First-principles data

With r2SCAN+rVV10, we obtain for the reaction O-H* + SiMe3(NMe2) → O-SiMe2(NMe2)* + CH4 (first ligand exchange) on hydroxylated α-cristobalite SiO$_2$(101) with 4.9 single silanols per nm² (periodic surface cell, 1.63 nm²) (remark: this method missed its lab check on barriers; a higher saddle may lie on the way) an activation energy from the adsorbed state of 2.04 eV, an E$_{TS}$ − E(separated reactants) of 1.06 eV and a reverse activation energy from the adsorbed products of 3.03 eV.
With HSE06-D3(BJ)//r2SCAN+rVV10, we obtain for the etch step (*Si)3SiH + Br2(g) → (*Si)2SiHBr + *SiBr (Br2 breaking the Si-Si back bond) on Si(111), with one H on each top Si atom (1.15 nm² cell) (remark: r2SCAN+rVV10 missed its lab check on barriers; a lower path may exist) an activation energy from the adsorbed state of 1.04 eV, an E$_{TS}$ − E$_{separated}$ reactants of 0.68 eV and a max_(i<j) (E$_j$ − E$_i$) along the reaction path of 1.04 eV.